| Formula | Space group | Method | Remark | Energy of mixing from Ba2C2Br and Ba2C2Cl in the C2/c structure [meV/atom] |
|---|---|---|---|---|
| Ba4C4BrCl | C2 | LDA | doubtful: it includes the strain energy of another functional's geometry | 2.156 |